RPBE//rev-vdW-DF2 gives the elementary step RuO₄* + * → RuO₃* + O* on Ru(101̄1) (remark: it probably has a faster way to split) an activation barrier from the adsorbed reactant of 0.06 eV and an energy of the transition state relative to the gas-phase reactant of -4.31 eV.